First-principles data

Q: What does DFT (r2SCAN) give for Bi at the Ge position (site 1 of 5) in Sn₃Si₅C₃Ge₅ (space group #6) (on 1 of 10 sublattice sites)?
A: The substitution energy is 2.05 eV.

Q: What does DFT (r2SCAN) give for a neutral P interstitial in InGa6P7 (space group Imm2) (28-atom cell, from the pure elements)?
A: The formation energy is 3.60 eV.

Q: What does PBEsol+D3 give for As at the S position in stannite Ag₂CdSnS₄ (on 1 of 16 sublattice sites) (remark: doubtful: it includes the strain energy of another functional's geometry)?
A: The substitution energy is 1.55 eV.

Task: estimate the r2SCAN+SOC result for ordered Ta₀.₂Nb₀.₈ (space group #87).
Answer: density of states within about 0.4 eV of the Fermi level 1.352 states/eV per atom

Task: estimate the DFT (PBEsol) result for CoPt₄Cu₅ (space group #2).
Answer: formation energy -0.08 eV/atom

Q: What does HISS give for SrCaMgAsSb(1 1 0) surface (space group #36) (film thickness 8.7 Å)?
A: The calculated smallest direct gap is 1.391 eV.

Task: estimate the DFT (r2SCAN) result for Sc₃RuCo₂Sn₃ (space group #189).
Answer: density of states within about 0.2 eV of the Fermi level 0.693 states/eV per atom and spin polarisation near the Fermi level -26.58 %

Q: What does rMS-RPBEl give for HfMo₂N₃(101̄0) surface (space group #182) (film thickness 4.3 Å) (remark: doubtful: it includes the strain energy of another functional's geometry)?
A: The surface energy is 2.42 J/m2.

Task: estimate the hybrid DFT (HSE06) result for In at the W position (6-fold site) in a sheet of WSTe (on 1 of 12 sublattice sites) (remark: doubtful).
Answer: electron affinity 4.60 eV

Q: What does HISS give for the (10-10) surface of Cu3Sn2Bi (space group P63/mmc) (3.6 Å film) (remark: doubtful: the k-mesh, or the interpolation on it, may be too coarse)?
A: The work function is 4.50 eV.

Q: What does DFT-LDA give for Y2ScRh3 (space group P4/mmm)?
A: The density of states within about 0.4 eV of the Fermi level is 0.489 states/eV per atom.

Q: What does hybrid DFT (HSE06) give for La2AgSi (space group P21/m)?
A: The calculated band gap is 0.00 eV.

Task: estimate the GW (G0W0 from r2SCAN) result for a neutral Cd-on-Mg antisite in ordered Mg₀.₅Cd₀.₅O (space group #59) (cell size N_atoms = 32).
Answer: calculated widest gap near the Fermi level 1.835 eV and calculated gap between filled and empty levels 1.835 eV

Task: estimate the DFT (r2SCAN) result for Cl substituting for P in CaCu2P2 (space group I4/mmm) (1 in 18).
Answer: density of states within about 0.4 eV of the Fermi level 0.262 states/eV per atom

Task: estimate the DFT (PBEsol) result for the (100) surface of Rb2GeClBr3 (space group Immm) (7.8 Å film).
Answer: electron affinity 3.18 eV

Task: estimate the DFT (r2SCAN) result for a neutral Sc vacancy (site 2 of 2) in Sc3Te4 (space group Cmmm) (28-atom cell, Sc-rich).
Answer: formation energy 1.61 eV

Q: What does GAM give for Pt₂AuAg₃(0001) surface (space group #164) (film thickness 7.1 Å)?
A: The density of states within about 0.2 eV of the Fermi level is 0.425 states/eV per atom.

Task: estimate the DFT (r2SCAN) result for Ta3C2 (space group R-3m).
Answer: lattice constant a 3.134 Å and lattice constant c 22.42 Å

Task: estimate the DFT (r2SCAN) result for MgZrNi₂Bi₂(1 1 0) surface (space group #122) (film thickness 4.4 Å).
Answer: electron affinity 3.57 eV

Q: What does SevenNet-0 (machine-learned potential) give for Si substituting for Ga (5-fold site) in CaPt4Ga6 (space group P-6m2) (1 in 18)?
A: The substitution energy is -0.30 eV.

Q: What does hybrid DFT (HSE06) give for Mg₁₅Sc (space group #187)?
A: The density of states within about 0.4 eV of the Fermi level is 0.402 states/eV per atom.

Q: What does MACE-MPA-0 (machine-learned potential) give for HfTiRu₆C (space group #216)?
A: The bulk modulus is 249 GPa.

Q: What does DFT (r2SCAN) give for a thin (001)-oriented layer of CoCr₂Te₄ (about 12 Å thick, orientation given in the ordered crystal's axes, with sulfur in place of the outermost tellurium)?
A: The work function is 4.98 eV.

Q: What does hybrid DFT (HSE06) give for ScAuAg(1 0 0) surface (space group #129) (film thickness 3.5 Å)?
A: The density of states within about 0.2 eV of the Fermi level is 0.695 states/eV per atom.